1. LaFeIrO6 in P312: r2SCAN+U bulk modulus 139 GPa
2. Ba3NiSn2O9 in P-3m1: r2SCAN+U field gradient Vzz (Ni) 0.27 ×10²¹ V/m², field gradient's asymmetry (Ni) 0.00, quadrupole coupling size (Ni) 1.06 MHz, highest NQR line (Ni) 0.531 MHz, field gradient Vzz (Sn) -0.71 ×10²¹ V/m², field gradient's asymmetry (Sn) 0.00